DFT results

| Formula | Space group | Case | Functional | Remark | Result |
|---|---|---|---|---|---|
| Li8Se3O | Pm-3m | - | RPBE | doubtful: the cell is unstable against strain in DFT | single-crystal elastic constant C11 79.11 GPa; single-crystal elastic constant C12 14.28 GPa; single-crystal elastic constant C44 -154.4 GPa |
| ZrHfO4 | I-4m2 | on the lattice of ZrTiO4 | MACE-MPA-0 (machine-learned potential) | - | single-crystal elastic constant C11 400.4 GPa; single-crystal elastic constant C12 172.6 GPa; single-crystal elastic constant C13 189.4 GPa; single-crystal elastic constant C33 249.9 GPa; single-crystal elastic constant C44 -6.81 GPa |